First-principles data

## Mo₂CoNiP₂ (P-62m, no. 189), -1% (0001) biaxial strain
DFT-PBE results
strain component in the direction normal to (0001): 0.912 %

## Cs₂TiGe₃O₉ (P6₃/m, no. 176), -0.75% (0001) biaxial strain
DFT-PBE results
strain component in the direction normal to (0001): 0.402 %